AsInO3 (Pna2_1, No. 33) by MACE-MPA-0 (machine-learned potential) -> bulk modulus 82 GPa